Simulation summary

- PdPt$_{5}$Ge$_{3}$ in Amm2, no. 38: DFT (PBEsol) (remark: doubtful: the cell and its end members may not have kept one structure) energy relative to the composition-weighted average of Pt$_{2}$Ge and Pd$_{2}$Ge in their P-62m forms -15.32 meV per atom